Calculated properties

r2SCAN+rVV10 gives the (11-20) surface of NaYAsBr (R3m) (16.5 Å film) a conduction band minimum below the vacuum level of 2.55 eV.

HSE06@PBE predicts that SnSi₂N₄(010) surface (P2₁/m) (film 7.6 angstroms in thickness) has an ionisation energy of 6.41 eV.

GGA-PBEsol gives ordered Mg₀.₅Zn₀.₅O(10-10) surface (R-3m) (film 5.2 angstroms in thickness) a conduction band minimum below the vacuum level of 3.39 eV.

GGA-PBEsol gives ordered Hf₀.₅Zr₀.₅O₂(110) surface (I4₁/a) (film 3.6 angstroms in thickness) a conduction band minimum below the vacuum level of 2.44 eV.

r2SCAN+D3(BJ) predicts that a P-on-Se substitution (PSe) (site 1 of 4) in PtSnS₂Se₂ (P3m1) (1 in every 12 substituted) has a ΔE_sub of 0.80 eV.

r²SCAN gives a two-dimensional (2D) nanosheet of BiSnSbTe₄ (R3m) (2 monolayers) (remark: doubtful) a conduction band minimum below the vacuum level of 4.19 eV.

DFT-LDA predicts that a Bi-on-Mo substitution (BiMo) (site 1 of 2) in molybdenum mononitride (P6₃/mmc) (1 in every 16 substituted) has a DOS within ~0.4 eV of EF of 0.418 states/eV per atom.

GGA-PBEsol gives magnesium metasilicate(100) surface (C2/m) (film 5.2 angstroms in thickness) a conduction band minimum below the vacuum level of 3.45 eV.

r²SCAN predicts that the (11-20) surface of TaWN2 (P-6m2) (8.7 Å film) (remark: doubtful: it includes the strain energy of another functional's geometry) has a γ_surf of 2.25 J m-2.

GGA-PBE gives Mn substituting for Ge (site 4 of 4) in SiGe7 (Cmm2) (under -1% of biaxial strain in the (110) plane, 1 in 28) a net spin magnetic moment per cell of 3 Bohr magnetons and a maximum site-projected spin moment of 3.710 Bohr magnetons.

PET-OMat-S (machine-learned potential) predicts that a neutral Ge-site vacancy (VGe) (next to 1 Ge and 3 P) in NaGe₃P₃ (Pmc2₁) (supercell size: 28 atoms, reference: pure elements) (remark: doubtful: the cell, or its vacuum, may be too small for this result) has a formation enthalpy of 1.91 eV.

TPSS gives BiFe₂V₂Sb (P-4m2) (remark: doubtful: it includes the strain energy of another functional's geometry) a mixing energy relative to VFeSb and VFeBi in the F-43m structure of 5.432 meV atom⁻¹.